According to r²SCAN, the B 1s core level of wurtzite BP (P63mc) (reference: ZrB2, in space group 191) has a VBM-referenced binding energy (BE) of 188.08 eV, a core-level shift of 0.18 eV, an initial-state component of the XPS chemical shift of -0.21 eV and a relaxation contribution to the binding energy shift of 0.38 eV.